formula & symmetry & system & method & remark & κ_ph at 300 K for a 20 nm phonon-boundary scattering length [W/m·K] & κ_ph at 300 K for a 100 nm phonon-boundary scattering length [W/m·K] & κ_ph at 300 K for a 1000 nm phonon-boundary scattering length [W/m·K] \\
\hline
β-Si3N4 & P63/m & Au on Si's site, charge -3, Au relaxed off the site, no free-carrier scattering, 1e20 defects/cm³, averaged over directions & HSE06 (partly with r²SCAN force constants) + T-matrix and Boltzmann transport & the same calculation in r2SCAN missed its lab check on dopants that give free carriers; the defect's scattering is probably a little low; this method makes the pure crystal's conductivity far too high & 14.7 & 23.9 & 31.6 \\